Formula	Symmetry	Functional	Density of states within about 0.2 eV of the Fermi level [states/eV per atom]
hcp Ag	P63/mmc	MS2	0.281